Computed values

anatase TiO2(001) hydroxylated to 4.7 terminal OH groups/nm², Ti atom (in C4H11O3Ti; bonded to 3 O, and to 2 O of the surface) of the adsorbed product of the step O-Ti(OEt)3* + H2O → O-Ti(OH)(OEt)2* + EtOH (earlier: Ti(OEt)4 monomer binds at O-H and loses OEt as EtOH), coverage = 0.78/nm2
functional: HSE06 ΔSCF on r2SCAN+rVV10 geometries
remark: not checked against measurements; the real surface's full reconstruction is left out; the product may have lower forms; less sure for a transition metal in a compound
core-level Ti 2p3/2 binding-energy shift (relative to Ti bonded to 4 O in gaseous Ti(OEt)4): 0.39 eV

4H-silicon carbide, vanadium-on-silicon substitution paired with a phosphorus-on-silicon substitution, 4H polytype, +1 charge state, C1 symmetry
functional: DFT-r2SCAN
mean distance from P to 4 C neighbours (for the defect's P): 1.814 Å
net spin moment: 1 μB

H/Rh(100) penetration TS, θ_H = 15.5 nm⁻² (9 atoms/cell), least-bound adatom between its lowest on-surface minimum and its lowest subsurface minimum at depth ≤ 2.15 Å, rest of the adlayer still adsorbed
functional: rev-vdW-DF2
vibrational frequency of H in the fixed host (lower of two modes across the path): 1175 cm⁻¹
vibrational frequency of H in the fixed host (higher of two modes across the path): 1611 cm⁻¹

W (tungsten) (Im-3m, cubic), ordered alloy formed by replacing 1 out of every 16 W atoms with Os, W15Os cell in Pm-3m, no net charge, uniaxial-stress tension in [100], other stress components zero
functional: DFT-PBEsol
true tensile stress (at 1% tensile strain): 3.88 GPa
true tensile stress (at 2.5% tensile strain): 9.14 GPa
true tensile stress (at 5% tensile strain): 16.5 GPa
true tensile stress (at 7.5% tensile strain): 22.3 GPa
true tensile stress (at 10% tensile strain): 25.6 GPa
true tensile stress (at 11.7% tensile strain): 26.1 GPa

the reaction cyclo[CCCH2CH2CCHCH2CH]* → cyclo[CCCH2CH2CCCH2CH]* + H* on Ir(100)
functional: optB88-vdW//rev-vdW-DF2
remark: not checked against measurements
reaction energy (each species adsorbed separately): -0.48 eV

the reaction Ru(Me-amd)2(CO)2* → Ru(Me-amd)2(CO)* + CO* on Al-terminated RuAl(100) precovered with 1.9 Me-amd per nm², 1.61 nm² cell, Me-amd: N,N'-dimethylacetamidinate
functional: rev-vdW-DF2
remark: this method missed its lab check on clean surfaces' barriers; any barrier to entering the layer is left out; DFT didn't follow the whole path
energy of the transition state relative to the gas-phase reactant: -1.10 eV

polar Pca2₁ Hf0.25Zr0.75O2 containing Y on 12.5% of cation sites together with compensating O-site vacancies on 3.12% of O sites, zero external stress, single Zr21Hf7Y4O62 SQS cell, lowest-lying free (unconstrained) switching path found, 32-f.u. cell
functional: r2SCAN+rVV10
remark: a more distorted form of the stress-free polar phase is lower
volume per cation site (at the transition state): 34.22 Å³
calculated band gap (at the transition state): 4.29 eV

AlP (F-43m) with Ge on 1.56% of the P sites (3.8×10²⁰ cm⁻³), periodic array of neutral dopants, at the undoped r2SCAN lattice, site symmetry 3m, no spin-orbit coupling
functional: DFT-r2SCAN
remark: not checked against measurements; another form is close in energy, and other methods may prefer it
magnetic moment per dopant: 1 μB
magnetic moment on Ge: 0.20 μB
magnetic moment on Ge's neighbors: 0.08 μB

reaction Al(CH3)3* → Al(CH3)2* + CH3* on Al/Ni-terminated NiAl(110) precovered with 3.0 (EtCp) per nm², supercell area of 1.64 nm²
functional: optB88-vdW//rev-vdW-DF2
remark: the same calculation in rev-vdW-DF2 missed its lab check on clean surfaces' barriers; the saddle has no imaginary mode on a rigid slab; the layer rearranges into a higher form than its reference, and a lower one may exist; any barrier to entering the layer is left out; the top lies below the separated reactants or products
energy of the transition state relative to the gas-phase reactant: -0.23 eV

(111)-oriented germanium in which every top surface atom carries one H atom, etch step (*Ge)SiF3 + HF(g) + H2O(g) → *GeH + H2O(g) + SiF4(g) (HF breaking the last Si-Ge back bond, with H2O as the proton's relay), cell area 1.25 nm²
functional: RPBE//r2SCAN+rVV10
remark: r2SCAN+rVV10 missed its lab check on barriers; other bonds change too
activation barrier (from the adsorbed state): 1.40 eV
transition-state energy (relative to the separated reactants): 1.20 eV
reverse barrier (from the adsorbed products): 2.23 eV

zinc-blende indium phosphide (F-43m, cubic), (Vac_In–Si_In) defect complex, charge -1, spin 1/2, about C1 symmetry, nucleus: P with 3 In at 2.51 to 2.53 Å, 3.95 Å from the atom with the most spin
functional: DD-PBE0 on HSE06 geometries
remark: the isotropic part lacks core polarization
isotropic ³¹P hyperfine coupling a: 73.0 MHz
axial ³¹P hyperfine coupling b (A∥ = a + 2b): 11.2 MHz

α-cristobalite SiO2(101) with 4.9 single silanols per nm², band of the bend of OH bonded to C and Hf (mixed with the wag of CH2 bonded to C and O; twist of CH2 bonded to C and O; the higher in wavenumber of 2 such; one mode per cell) at the reacting site after the step O-HfCl3* + glycol → O-HfCl2(OCH2CH2OH)* + HCl (earlier: HfCl4 binds at O-H and loses Cl as HCl), 1.6 nm² cell
functional: r2SCAN+rVV10
remark: such values missed their lab check in r2SCAN+rVV10; the product may have lower forms
harmonic wavenumber: 1195 cm-1